We ran r2SCAN on GdBi2O4F [P4/mmm] and found that its Bi 6p orbital occupancy per atom is 1.4, its normalized first moment of the occupied Bi 6p projected density of states about the VBM is -3.42 eV, its O 2p orbital occupancy per atom is 4.9, its normalized first moment of the occupied O 2p projected density of states about the VBM is -2.35 eV, its F 2p orbital occupancy per atom is 5.7 and its normalized first moment of the occupied F 2p projected density of states about the VBM is -1.84 eV.

When AlNi4La2Ge3 [#115] is calculated with r2SCAN, the La 5d orbital occupancy per atom is 2.3, the occupied La 5d band center relative to the Fermi level is -2.67 eV, the La 4f orbital occupancy per atom is 0.2, the occupied La 4f band center relative to the Fermi level is -1.83 eV, the Ni 3d orbital occupancy per atom is 8.9 and the occupied Ni 3d band center relative to the Fermi level is -1.94 eV.

We ran r2SCAN on Sn2Pd4Sr [#140] and found that its Pd 4d orbital occupancy per atom is 9.4, its occupied Pd 4d band center relative to the Fermi level is -3.01 eV, its Sn 5s orbital occupancy per atom is 1.4, its occupied Sn 5s band center relative to the Fermi level is -7.81 eV, its Sn 5p orbital occupancy per atom is 2.8 and its occupied Sn 5p band center relative to the Fermi level is -3.22 eV.

When Bi2ZnTiO6 [P4mm] is calculated with r2SCAN, the Bi 6s orbital occupancy per atom is 1.8, the normalized first moment of the occupied Bi 6s projected density of states about the VBM is -8.91 eV, the Bi 6p orbital occupancy per atom is 1.3, the normalized first moment of the occupied Bi 6p projected density of states about the VBM is -4.06 eV, the Zn 3d orbital occupancy per atom is 9.9 and the normalized first moment of the occupied Zn 3d projected density of states about the VBM is -4.67 eV.

When Bi2Ba5AsO [#36] is calculated with r2SCAN+rVV10, the Ba 5p orbital occupancy per atom is 5.9, the occupied Ba 5p band center relative to the Fermi level is -13.10 eV, the Bi 6s orbital occupancy per atom is 1.9, the occupied Bi 6s band center relative to the Fermi level is -9.54 eV, the Bi 6p orbital occupancy per atom is 4.6 and the occupied Bi 6p band center relative to the Fermi level is -0.90 eV.

We ran r2SCAN on CaBiRh2O6 [R3] and found that its Bi 6s orbital occupancy per atom is 1.7, its occupied Bi 6s band center relative to the Fermi level is -9.01 eV, its Bi 6p orbital occupancy per atom is 1.3, its occupied Bi 6p band center relative to the Fermi level is -4.76 eV, its Rh 4d orbital occupancy per atom is 7.2 and its occupied Rh 4d band center relative to the Fermi level is -2.90 eV.

We ran r2SCAN+rVV10 on LiGe3SbTe5 [R3m] and found that its Te 5s orbital occupancy per atom is 1.8, its normalized first moment of the occupied Te 5s projected density of states about the VBM is -11.26 eV, its Te 5p orbital occupancy per atom is 4.3 and its normalized first moment of the occupied Te 5p projected density of states about the VBM is -2.77 eV.

When Th2KSe6 [#71] is calculated with r2SCAN+rVV10, the K 3p orbital occupancy per atom is 6.0, the occupied K 3p band center relative to the Fermi level is -14.08 eV, the Th 6d orbital occupancy per atom is 2.3, the Th 5f orbital occupancy per atom is 0.6, the occupied Th 5f band center relative to the Fermi level is -2.14 eV and the Se 4p orbital occupancy per atom is 4.4.